InGa₂Al₃N₆ (space group P3m1), neutral vacancy on the Al sublattice (site 2 of 3), vs. pure elements, 36 atoms/cell by DFT (LDA) (remark: doubtful: it includes the strain energy of another functional's geometry) => formation energy 9.0 eV
YSc3AlN5 (space group Cm) by HSE03 => theoretical band gap 0.8 eV